Computed values

Calculations on a sheet of In2SbCl with vdW-DF-C09 (remark: doubtful) yield an ionization potential of 4.61 eV.
Calculations on rhombohedral ZrSi₂N₄ (R3m) (+1.2% biaxial strain in the (0001) plane) with PET-OMat-S (machine-learned potential) yield an energy relative to the unstrained cell of 4.264 meV/atom and a mean in-plane stress, positive in tension of 5.232 GPa.